Computed values

| compound | space group | functional | atomic volume [A^3/atom] |
|---|---|---|---|
| trigonal Ag₂Au₇Sn₂Bi | #156 | PBE | 20.2 |